Simulation summary

DFT (r2SCAN) gives NaGe2N3 (Cmc21) an electronic contribution to the dielectric constant from r2SCAN of 4.70.